FePd3 (I4/mmm), (100) surface, 7.7 Å film by DFT-r2SCAN -> work function 4.69 eV
AuSnSb₂ (Cmmm, no. 65), (100) surface, d_slab = 5.9 Å by vdW-DF3-opt2 -> work function 3.85 eV